Simulation summary

When niobium-site lead in β-diniobium carbide in #162 (1 in 18) is calculated with r2SCAN meta-GGA, the substitution energy is 4.45 eV.